## MgZn$_{5}$S$_{4}$Se$_{2}$ (space group P3m1)
r2SCAN results
static permittivity: 8.5

## Na$_{2}$CuAsS$_{4}$ (space group I$\bar{4}$2m)
PBEsol results
remark: doubtful
static permittivity: 9.8

## GeO$_{2}$ (space group I$\bar{4}$m2)
PBEsol results
static permittivity: 5.0
measured: GeO2 (phase not stated): static permittivity = 7.44 (in the basal plane, 298 K, infrared)

## KRhSe$_{2}$ (space group P$\bar{3}$m1)
PBEsol results
remark: doubtful
static permittivity: 13.7

## BaHOBr (space group P6$_{3}$mc)
SG4 results
static permittivity: 7.6

## CsRbCdZnF$_{6}$ (space group F$\bar{4}$3m)
PBEsol results
static permittivity: 9.3

## LaCuSnS$_{3}$ (space group Ama2)
PBEsol results
static permittivity: 23.6

## rock-salt CaO (space group Fm-3m), +0.8% uniaxial strain along [110]
r2SCAN results
static permittivity: 14.2
measured: unstrained CaO (Fm-3m): static permittivity = 11.8 (ceramic, at 1 MHz)